MnOsSi2 (P2_1), at p = 3 GPa by mTASK => total magnetic moment per atom 0.75 μB per atom
Bi2Ge2Te5 (Cm), -0.8% equibiaxial strain in (100) by DFT-HSE06 => atomic volume 32.6 Å³/atom